DFT results

Calculations on Pd$_4$AgSe in P2$_1$/m with r2SCAN meta-GGA yield an imaginary part of the interband dielectric function at 0.5 eV of 68, an imaginary part of the interband dielectric function at 0.75 eV of 46, an imaginary part of the interband dielectric function at 1 eV of 35, an imaginary part of the interband dielectric function at 1.25 eV of 33, an imaginary part of the interband dielectric function at 1.5 eV of 28 and an imaginary part of the interband dielectric function at 2 eV of 20.